Computed values

With MACE-MPA-0 (machine-learned potential), we obtain for Fe3Co2Ni3B4 (Cm) a shear modulus (Hill average) of 118.5 GPa, a Young's modulus (Hill average) of 304.7 GPa, a highest zone-centre vibration of the computed cell of 514.8 cm⁻¹, an energy of mixing from Co5Ni3B4 and Fe5Ni3B4 in the Amm2 structure of -5.164 meV/atom, a Poisson's ratio (Hill average) of 0.285 and a longitudinal speed of sound in a polycrystal of 7.067 km/s.